Calculated properties

Formula  Symmetry  System  Method  Remark  CBM effective mass [m_e]
Sc$_2$In$_2$GaN$_5$  R3m  -  r²SCAN  -  0.41
C$_2$N$_2$S$_2$Se  Pnma  under 1.5 GPa  HSE06+D3(BJ)  -  0.72
C$_{24}$H$_{10}$F$_{24}$N$_{10}$Ir$_2$  P-1  -  rVV10  doubtful  4.86
Ba$_2$SrWS$_6$  C2/m  -  SG4  -  0.35
AlAsO4  C2221  -3% biaxial strain in the (001) plane, other dimensions held  HSE06  -  0.52
C7H6N4Te  P-1  -  HSE06+D3(BJ)  -  2.89
BaZnO$_2$  P3$_1$21  -2.4% biaxial strain parallel to (10-10), zero out-of-plane strain  GGA-PBEsol  -  0.39
ordered GaTe$_{0.5}$Se$_{0.5}$  P-3m1  P-3m1 chemical order, 17% hetero-pairs  r²SCAN+D3(BJ)  -  0.15
ordered SnSe$_{0.5}$Te$_{0.5}$  Cm  under uniaxial strain of +1% in the [100] direction  r²SCAN+rVV10  -  0.19
HgSiCl$_6$  R-3  -  GGA-PBEsol  -  0.43
GeH$_3$F$_2$NOS  P-1  under 0.5 GPa  r²SCAN+D3(BJ)  doubtful  0.81
AgScSe2  P42/m  -  OFR2  -  1.24
C2H12B2N2  P21/c  -  LDA  doubtful  1.28
ordered Sn$_{0.5}$Si$_{0.5}$O$_2$  P321  -  mTASK  -  0.85
BaZnC$_2$O$_6$  R-3m  -  r²SCAN  -  0.65
In$_3$Y$_4$BN$_8$  P3m1  under 5 GPa  GGA-PBEsol  doubtful: the gap is so narrow that the bands may be inverted  0.13
Pb$_2$HgS$_2$I$_2$  C2/m  -  rev-vdW-DF2  -  0.34
Xe  P6$_3$/mmc  under 2 GPa  r²SCAN+D3(BJ)  -  0.33
Cu2Tl2SiGeSe8  C2  -  GGA-PBEsol  -  0.07
CsNa$_2$VSe$_4$  I-42m  -  rSCAN  -  1.05
AgPO$_3$  R-3  in the unit cell of AgVO$_3$  revTPSS  doubtful: the gap is so narrow that the bands may be inverted  0.22
MgCd2HgS4  I-42m  +1.6% uniaxial strain along [100], other dimensions held  GGA-PBEsol  -  0.14
LiScSe2  P3m1  -  GGA-PBEsol  -  0.81
LuTaN$_2$O  P4mm  under 10 GPa  HLE17  -  0.26
Be$_2$Cd$_3$SSe$_4$  I-4m2  +3% biaxial strain parallel to (001), zero out-of-plane strain  mBJ  -  0.22
Ca$_3$Ga$_3$Si$_2$SbO$_{14}$  P321  +3% biaxial strain parallel to (0001), zero out-of-plane strain  HSE06  -  0.43
beta-Li$_3$N  -  shear strain of +4.5% between the [11-20] and [1-100] directions  r²SCAN  -  0.35
CsAuC$_2$  P4$_2$/mmc  -  WC  -  0.36
InBiTa$_2$O$_8$  I-4  in the unit cell of InBiV$_2$O$_8$  HSE06  -  0.82
CdTiN$_2$  Pna2$_1$  -  GGA-PBEsol  doubtful: two programs disagree under PBEsol  1.65
C12H10Cl2HgN2O4  P-1  -4.5% biaxial strain in the (001) plane, other dimensions held  r²SCAN+D3(BJ)  -  4.59
BaRa$_2$In$_3$Si$_3$H$_3$  R3  -  r²SCAN  -  0.31